Crystal & Symmetry & Case & Theory & Conduction band minimum below the vacuum level [eV] \\
\hline
NaKGe₂As₂ & - & film, in (11-20) orientation,, about 8 Å thick, with In for the outermost Na & DFT (PBEsol) & 2.82 \\
MgSrGe(100) surface & Pnma, #62 & 7.8 Å film & HISS & 3.26 \\